Compound; Space group; Functional; Remark; Result
EuMn2Sb2; P-3m1; DFT-r2SCAN; not the ground state; "electronic DOS in a window of about ±0.2 eV centered on the Fermi energy 0.757 states/eV per atom; spin polarisation in the vicinity of the Fermi level 22.29 %; maximum spin magnetic moment on a single atom 6.995 Bohr magnetons"
TaVCSe2; P3m1; HSE06+D3(BJ); without LO-TO splitting; highest-frequency Γ mode without LO–TO splitting 630 cm^-1
Sn2HfS2Se4; P3m1; vdW-DF3-opt2; -; average electron effective mass 0.42 m_e
Ga2TeSe; R3m; DFT (LDA); -; volume 26 Å³ per atom